First-principles data

Compound & Symmetry & Case & Method & Remark & Result & measured \\
\hline
wurtzite BeTe & P63mc & -0.75% biaxial strain in the (0001) plane & PBEsol & - & lowest Γ-point phonon frequency excluding acoustic modes (imaginary reported as negative) 65.71 cm^-1; ⟨ε$_{∞}$⟩ 7.523 & unstrained BeTe (zinc blende, F-43m): electronic permittivity 7 (298 K, infrared reflection) \\
monoclinic ordered Ga$_{0.125}$Al$_{0.875}$P & #6 & - & GFN1-xTB (tight binding) & - & Hill-averaged shear modulus G$_{H}$ 37.06 GPa; VRH-averaged elastic modulus E 93.69 GPa; Poisson's ratio (Voigt–Reuss–Hill average) 0.264; Vickers hardness (empirical model) 5.596 GPa; isotropic aggregate V$_{P}$ 6.889 km s⁻¹; isotropic aggregate V$_{S}$ 3.900 km s⁻¹ & - \\
TiSnS4 & P-3m1 & - & PBE+D3(BJ) & - & theoretical direct band gap 0.523 eV & - \\
monoclinic Al$_{5}$PtTi$_{2}$ & #3 & in the unit cell of Ti$_{2}$NiAl$_{5}$ & r²SCAN & - & density of states within about 0.2 eV of the Fermi energy 0.512 states/eV per atom & - \\
trigonal ordered Hf$_{0.5}$Zr$_{0.5}$N & #164 & under uniaxial strain of +1.5% in the [11-20] direction & r²SCAN & - & volume 11.9 Å³/atom & - \\
Sr2OCl2 & Cmmm & at 6 GPa & revPBE & doubtful & hole effective mass (harmonic mean over directions) 1.957 mₑ & - \\
hexagonal MoTe$_{4}$V & #187 & under biaxial strain of +1.5% in the (0001) plane, other dimensions fixed & PBEsol & - & net spin moment 0.14 μ_B/atom & - \\
rhombohedral ordered In$_{2}$S$_{1.5}$Se$_{1.5}$ & #155 & - & PET-MAD-S 1.6 (machine-learned potential) & - & volume 24.0 Å³/atom & - \\
monoclinic GePb$_{7}$Sn$_{4}$ & #8 & - & WC & - & density of states within about 0.4 eV of the Fermi energy 0.253 states/eV per atom & - \\
AlBN2 & Amm2 & - & rev-vdW-DF2 & - & hole effective mass (harmonic mean over directions) 1.224 mₑ & - \\
tetragonal CaF$_{2}$Na$_{2}$O & #123 & (001)-plane biaxial strain: +1% & PBEsol & - & volume 16.7 Å³/atom & - \\
trigonal ordered Ge$_{0.2}$Si$_{0.8}$C & #156 & - & GFN1-xTB (tight binding) & - & volume 11.5 Å³/atom & - \\
trigonal Hg$_{8}$S$_{3}$Se$_{3}$Te$_{2}$ & #156 & - & PET-OMat-S (machine-learned potential) & without LO-TO splitting & top zone-centre optical mode 237 cm^-1 & - \\
orthorhombic AlAuHf$_{2}$O$_{6}$ & #25 & under 5 GPa pressure & PBEsol & doubtful & lattice parameter c 4.008 Å; avg. NN distance at the Hf site (5 neighbors) 2.009 Å & - \\
SrCaTi2O6 & P4/mmm & on the lattice of SrCaHf2O6 & HSE06 & - & theoretical E$_{gap}$ 2.92 eV & - \\
trigonal Al$_{2}$GaN$_{3}$ & #156 & - & MACE-MPA-0+D3(BJ) (machine-learned potential) & - & volume 10.8 Å³/atom & - \\